First-principles data

## Ta$_2$W$_3$S$_8$Se$_2$ (No. 8), sheet, 1 layer
HSE06+D3(BJ) results
electron affinity χ: 5.48 eV

## NaC (No. 71), Na-site Ba (BaNa), 1 in 16
r2SCAN meta-GGA results
unit cell dimension a: 4.187 Å
b-axis length: 5.402 Å
cell parameter along the c axis: 6.467 Å
mean dopant-site bond length (CN = 6): 2.859 Å
volume change per atom: 3.963 %

## Ag5In3 (P3m1)
TASK results
density of states N(E) averaged over approximately E$_F$ ± 0.4 eV: 0.295 states/eV per atom

## La$_2$CoAl$_8$ (No. 123), neutral Al-site vacancy (VAl) (site 3 of 3), 33-atom cell
vdW-DF-cx results
density of states N(E) averaged over approximately E$_F$ ± 0.4 eV: 0.427 states/eV per atom

## S (No. 154), Pb substitutional (PbS), 1 in 54
DFT (PBEsol) results
computed largest energy gap near the Fermi level: 1.628 eV
computed HOMO-LUMO energy gap ΔE$_{HL}$: 1.628 eV
observed: undoped S (native sulfur, Fddd): band gap 2.6 eV (approximate)

## CsKO$_2$ (No. 15), K-site Ca (CaK), 1 in 8
DFT-LDA results
remark: doubtful
net spin magnetic moment per cell: 0.003 μB
maximum local spin moment: 0.001 μB

## Ca4Bi2Sb (I-42d), neutral Sb-on-Bi antisite, 28-atom cell
SCAN results
density of states N(E) averaged over approximately E$_F$ ± 0.4 eV: 0.571 states/eV per atom

## SrTaF$_7$ (No. 11), (010) slab, 3.6 Å film
r²SCAN+rVV10+SOC results
VBM depth below vacuum: 9.23 eV